At the r2SCAN on HSE06 geometries level, Au on Si's site next to interstitial Li in diamond cubic Si (Fd-3m) (charge 0, spin 1, about C3v symmetry) (remark: the ground state is unsure) shows a net spin magnetization summed over all Au sites of 0.33 electrons, a net spin magnetization summed over all Li sites of 0.03 electrons and a net spin magnetization summed over all Si sites of 1.64 electrons.